We ran the Bethe-Salpeter equation (on r2SCAN's bands) on GaSeBr [P2_1/c] and found that its singlet–triplet energy gap ΔEST is 199.8 meV, its lowest singlet exciton binding energy from the Bethe–Salpeter equation is 0.300 eV and its E(first bright exciton) − E(S1) is 35 meV.
We ran a fit to the RPA's screening (on r2SCAN's bands) on wurtzite zinc telluride [P6_3mc] and found that its inverse screening length is 1.18 Å⁻¹.